First-principles data

compound; case; theory; remark; result
the aqueous cleavage of the Ga-O bond of Ga(OH)F(H2O)-OGa(OH)2(H2O) (a cluster model of Ga2O3) by H2O2 (keeping its O-O bond); 3 further explicit waters, etchant at 1 mol/L, a path on which the metal first binds the new group; ωB97M-V/C-PCM//B3LYP-D4; "this method missed its lab check; the change with temperature is unreliable; the metal has fewer neighbors than in many solids, so may react far more easily than its film; the metal may hold too few waters; ωB97M-V's barriers on metals are below measured ones; forms with a further bridge, which can be much lower, were left out"; log10 of the Eyring rate per bond in s⁻¹ (80 °C, 1 mol/L of etchant) 6.9
aqueous oxidation of the Si-Si bond of Si(AsH2)(SiH3)(OH)-SiH3 (a cluster model of silicon with arsenic) by H2O2; microsolvated by 3 additional H2O, c(etchant) = 1 mol/L, oxidation in multiple steps; PBE0-D3(BJ)/SMD//B3LYP-D4; "this method missed its lab check; the change with temperature is unreliable"; log10 of the Eyring rate per bond in s⁻¹ (80 °C, 1 mol/L of etchant) -3.1
water-induced rupture of the Si–Si bond in the model SiGe cluster SiH2(OH)-Si(SiH3)2GeH3 in aqueous medium; direct pathway with no adduct intermediate, in pure water, 3 extra water molecules treated explicitly; r²SCAN-D4/SMD//B3LYP-D4; "this method missed its lab check; the change with temperature is unreliable"; "log10 of the Eyring rate per bond in s⁻¹ (80 °C, in pure water) 1.4; log10 of the Eyring rate per bond in s⁻¹ (160 °C, in pure water) 2.0"
breaking of the Ge-O bond in GeH3-OH with HF2⁻ as the aqueous etching species; associative attack at 1 molar etchant, with 3 more water molecules included explicitly; r²SCAN-D4/SMD//B3LYP-D4; "this method missed its lab check; the change with temperature is unreliable; rough, as its top isn't a saddle"; log10 of the Eyring rate per bond in s⁻¹ (80 °C, 1 mol/L of etchant) 3.5
aqueous-phase reaction of HF2⁻ with GeH(OH)2-GeH3 (Ge cluster model) that breaks the Ge-Ge bond; associative attack at 1 molar etchant, with 3 more water molecules included explicitly; LC-ωPBE-D3(BJ)/SMD//B3LYP-D4; "this method missed its lab check; the change with temperature is unreliable; ωB97M-V's barriers for Ge and SiGe are far above those from measured etch rates"; log10 of the Eyring rate per bond in s⁻¹ (80 °C, 1 mol/L of etchant) -9.8
reaction of Si(GeH3)(OH)2–GeH3 (model compound for SiGe) with HF and the H3O⁺ ion that cleaves the Si–Ge linkage in water; with 3 extra water molecules treated explicitly, 1 mol L⁻¹ preassembled etchant, via an associative pathway; ωB97M-V/C-PCM//B3LYP-D4; "this method missed its lab check; the change with temperature is unreliable; ωB97M-V's barriers for Ge and SiGe are far above those from measured etch rates"; log10 of the Eyring rate per bond in s⁻¹ (80 °C, 1 mol/L of preassociated etchant) -2.7
aqueous-phase scission of the gallium–nitrogen bond in Ga(OH)2(H2O)-NHGa(OH)2(H2O) (a molecular model for GaN) by H2SO4; 3 more waters included explicitly, 1 mol dm⁻³ etchant with its components already associated, metal first takes up the new ligand; r²SCAN-D4/SMD//B3LYP-D4; "this method missed its lab check; the change with temperature is unreliable; the metal has fewer neighbors than in many solids, so may react far more easily than its film; the metal may hold too few waters; ωB97M-V's barriers on metals are below measured ones; forms with a further bridge, which can be much lower, were left out"; "log10 of the Eyring rate per bond in s⁻¹ (80 °C, 1 mol/L of preassociated etchant) 2.9; log10 of the Eyring rate per bond in s⁻¹ (160 °C, 1 mol/L of preassociated etchant) 4.9"
the aqueous cleavage of the Si-O bond of Si(OH)3-OAs(OH)2 (a cluster model of arsenic-doped oxide) by HF2⁻; 3 further explicit waters, etchant at 1 mol/L, associative path; ωB97M-V/C-PCM//B3LYP-D4; "this method missed its lab check; the change with temperature is unreliable"; log10 of the Eyring rate per bond in s⁻¹ (80 °C, 1 mol/L of etchant) 4.3
the aqueous cleavage of the Si-O bond of Si(OSiH3)(OH)2-OH (a cluster model of SiO2) by F⁻; 3 further explicit waters, etchant at 1 mol/L, associative path; LC-ωPBE-D3(BJ)/SMD//B3LYP-D4; "this method missed its lab check; the change with temperature is unreliable"; log10 of the Eyring rate per bond in s⁻¹ (80 °C, 1 mol/L of etchant) -2.0
Si–H bond cleavage in the silicon cluster model SiH(SiH3)2-H by OH⁻ in aqueous solution; associative attack at 1 molar etchant, with 2 more water molecules included explicitly; PBE0-D3(BJ)/SMD//B3LYP-D4; "this method missed its lab check; the change with temperature is unreliable; rough, as its top isn't a saddle"; log10 of the Eyring rate per bond in s⁻¹ (80 °C, 1 mol/L of etchant) 2.0
the aqueous cleavage of the Si-O bond of Si(OSi(OH)3)2(OH)-OSi(OH)3 (a cluster model of SiO2) by OH⁻; 3 further explicit waters, etchant at 1 mol/L, associative path; r²SCAN-D4/SMD//B3LYP-D4; "this method missed its lab check; the change with temperature is unreliable"; log10 of the Eyring rate per bond in s⁻¹ (80 °C, 1 mol/L of etchant) 2.3
Si-Si cleavage by F⁻(aq) in SiGe modeled as the SiH2(OH)-Si(SiH3)(GeH3)2 cluster; associative attack at 1 molar etchant, with 3 more water molecules included explicitly; ωB97M-V/C-PCM//B3LYP-D4; "this method missed its lab check; the change with temperature is unreliable"; log10 of the Eyring rate per bond in s⁻¹ (80 °C, 1 mol/L of etchant) 5.4